With r²SCAN, we obtain for a Ga atom (bonded to 5 O; to 6 O without the defect; 3.85 Å from the defect) at interstitial H (charge -1; as a hydroxyl; nearest metals Zn at 2.2 Å, Ga at 2.6 Å, Ga at 2.7 Å, Ga at 2.8 Å and Ga at 2.9 Å) in amorphous oxide of Ga and Zn in the atomic ratio 5:1 (remark: not checked against measurements; a learned potential made the glass; metals trap two of the electrons; includes a lasting rearrangement of the glass; without the cell's charged background, about 0.2 eV higher per unit of positive charge; with the core hole its sign may differ) an initial-state contribution to the Ga 1s binding energy shift from the average over Ga atoms in the defect-free film of -0.02 eV and an initial-state chemical shift of the Ga 1s XPS binding energy from the same atom's defect-free value of 0.32 eV. Calculations on a defect pair of a C interstitial and a S-for-C substitution (C<sub>i</sub>–S<sub>C</sub>) in 4H-SiC (at the h site of C, total magnetic moment 0 μ_B for q = +2 and 1 μ_B for q = +1) with HSE (remark: it has rearranged away from the named sites; the pair isn't bound at some charges; such values missed their lab check) yield a lattice relaxation energy in charge state +2, starting from the relaxed structure of charge state +1 of 0.96 eV, a Huang–Rhys factor S for relaxation in charge state +2 from the geometry of charge state +1 of 20, a ħΩ (charge +2, +2/+1 configuration coordinate) of 45 meV, a lattice relaxation energy in charge state +1, starting from the relaxed structure of charge state +2 of 0.58 eV, a Huang–Rhys factor S for relaxation in charge state +1 from the geometry of charge state +2 of 9.4 and a ħΩ (charge +1, +2/+1 configuration coordinate) of 56 meV. With r2SCAN on HSE06 geometries, we obtain for a defect pair of a Hf-for-La substitution and a Hf-for-La substitution (Hf<sub>La</sub>–Hf<sub>La</sub>) in hexagonal La<sub>2</sub>O<sub>3</sub> (charge -1, spin 1/2, about C1 symmetry, nucleus: La with 7 O at 2.31 to 2.79 Å, 3.84 Å from the atom with the most spin) (remark: this charge is never the stable one; the cell is far too small for this state) a net spin within the atom's Voronoi cell of 0.006 electrons. Calculations on a Ga atom (bonded to 4 O; 3.88 Å from the defect) at an O vacancy (charge 0; the missing O was bonded to 2 In, 1 Ga and 1 Zn; nearest metals In at 1.7 Å, In at 1.9 Å, Zn at 2.6 Å, Ga at 3.2 Å and Ga at 3.3 Å) in amorphous In-Ga-Zn-O (In:Ga:Zn = 5:1:3) with r²SCAN (remark: such values missed their lab check; a learned potential made the glass) yield a ⁷¹Ga quadrupolar coupling constant C_Q of -11.0 MHz and an EFG asymmetry parameter η of 0.89. Calculations on the band of the C-C stretch of CH bonded to two C, Mo and Pt (mixed with the bend of CH bonded to two C and three Mo; the higher in wavenumber of 2 such; one mode per cell) at the reacting site after the step Pt(MeCp)Me3 → Pt(MeCp)Me2* + Me* on bare molybdenum (110) substrate (simulation cell of 1.1 nm²) with r2SCAN+rVV10 (remark: not checked against measurements; other bonds also changed, which the equation doesn't show; the product may have lower forms) yield an IR band intensity per simulation cell (electric field along the surface normal) of 0.3 km/mol. Calculations on the aqueous cleavage of the Si-N bond of Si(NHSiH3)2(OH)-NHSiH3 (a cluster model of silicon nitride) by H2O2 (keeping its O-O bond) (3 further explicit waters, etchant at 1 mol/L, an alternative to the lowest path found, associative path) with PBE0-D3(BJ)/SMD//B3LYP-D4 (remark: this method missed its lab check; ωB97M-V's Si-N barriers are far below those from measured etch rates) yield a largest free energy barrier at 25 °C measured from the reactants or any preceding minimum of 95.3 kJ mol⁻¹. Calculations on a single Co adatom on a coherently strained Ir bilayer on a substrate of Ru(0001) with GGA-PBEsol (remark: not checked against measurements; the added element's arrangement is assumed) yield a minimum activation energy for surface diffusion by hopping of 0.312 eV. Calculations on cubic Al3 Sc1 (space group Pm-3m, cubic) (L12 structure, P = 8 GPa held constant, (111)[11-2] shear, other stresses relaxed, stress and strain zeroed at the hydrostatic state) with RPBE (remark: not checked against measurements) yield an ideal shear strength τ<sub>max</sub> (first peak of true stress vs. strain) of 7.80 GPa and a γ<sub>eng</sub> at τ<sub>peak</sub> of 19.6 %.